DFT results

r2SCAN run on FeGa4 (P4/mmm) finished: density of states N(E) averaged over approximately E_F ± 0.4 eV = 0.427 states/eV per atom, spin polarization near the Fermi level = -5.97 %, largest on-site spin moment = 2.391 Bohr magnetons
PBEsol run on U3O8 (Cmmm), +2.25% biaxial strain in the (010) plane (remark: doubtful) finished: density of states N(E) averaged over approximately E_F ± 0.4 eV = 0.941 states/eV per atom, spin polarization near the Fermi level = 71.44 %
r2SCAN run on PbSnO3 (Fd-3m), at 6 GPa finished: density of states N(E) averaged over approximately E_F ± 0.4 eV = 0.517 states/eV per atom
r2SCAN run on Mn2Hf2CSi2 (I4/mmm), spins ferromagnetic finished: density of states N(E) averaged over approximately E_F ± 0.4 eV = 0.524 states/eV per atom, spin polarization near the Fermi level = -5.12 %, largest on-site spin moment = 1.413 Bohr magnetons